Computed values

rhombohedral Br2 I1 K1 in #166
functional: LDA
elastic constant C44: -1.22 GPa

LiCu3 in Pm-3m
functional: mBEEF
remark: doubtful
mean Fermi velocity: 7.855 10⁵ m/s